Computed values

Q: What does rev-vdW-DF2 give for Al(N(CH3)3)* dissociating to Al* + N(CH3)3* on IrAl(110) terminated by both Al and Ir (remark: this method missed its lab check)?
A: The barrier height from the adsorbed reactant to the transition state is 1.15 eV.

Q: What does transition-state theory on rev-vdW-DF2//r²SCAN+rVV10 give for MoO2Br2 adsorbed on clean Co(0001) surface (0.84 nm² cell, gas at 10 Pa) (remark: this method missed its lab check on desorption; the adsorbed molecule has a nearly broken bond)?
A: The base-10 logarithm of the equilibrium fractional coverage of the intact adsorbate at 250 °C, without reactions is 0.0.